{"formula": "AlAs", "case": "Hf_{Al}–V_{Al} center, lowest-energy state along the hop path", "xc": "r2SCAN", "remark": "not checked against measurements", "lowest principal value of the force dipole tensor at defect charge q = -2, Fermi level at the top of the valence band (positive when it dilates the crystal) [eV]": -7.1, "middle eigenvalue of the elastic dipole tensor, charge state -2, EF at the valence band maximum (positive for lattice expansion) [eV]": -3.3, "maximum eigenvalue of the elastic dipole tensor Pij for q = -2 and EF = E_VBM (positive = expansive) [eV]": -0.2}
{"formula": "β-ZrF4(100) with one added ZrF4 unit", "case": "ligand transfer F* + NbCl5 → Cl* + NbFCl4, which hands Cl to the added Zr atom (originally bonded to 6 F), lateral cell area of 1.54 nm²", "xc": "r2SCAN+rVV10", "bond length of the newly formed Cl–Zr bond in the product state [Å]": 2.35}